[HSE06 hybrid DFT] YAG (Al5O12Y3) in Ia-3d, C substituting for Y, chemical potentials referenced to the elemental phases (remark: a hybrid suits this metal reservoir poorly; not checked against measurements): defect formation energy E^f for a mid-gap Fermi level = 11.57 eV, favored charge state for the Fermi level at the gap center = 1 e, ΔEf(q = +1) with the Fermi energy at the VBM = 8.43 eV, ΔEf(q = 0) with the Fermi energy at the VBM = 12.10 eV, ΔEf(q = -1) with the Fermi energy at the VBM = 16.31 eV, ΔEf(q = -2) with the Fermi energy at the VBM = 21.39 eV
[r2SCAN with HSE06 band edges] cubic O3Y2, Ag at an interstitial site, chemical potentials referenced to the elemental phases (remark: a lower state may be missing; not checked against measurements): defect formation energy E^f for a mid-gap Fermi level = 3.46 eV, favored charge state for the Fermi level at the gap center = 1 e
[rev-vdW-DF2 with HSE06 band edges] CuAu-ordered Ga0.5Al0.5As in P-4m2, Pb substituting for Al, chemically ordered alloy, elemental reservoirs (Δμi = 0 for all species) (remark: not checked against measurements): defect formation energy E^f for a mid-gap Fermi level = 2.12 eV, favored charge state for the Fermi level at the gap center = 1 e
[r2SCAN with HSE06 band edges] monoclinic ordered Sc0.125Al0.875N in Cm, Fe at an interstitial site, ordered alloy, under the most favorable growth conditions for the defect, Δμ_Fe = 0 eV relative to the elemental phase (remark: a lower state may be missing; not checked against measurements): defect formation energy E^f for a mid-gap Fermi level = 4.62 eV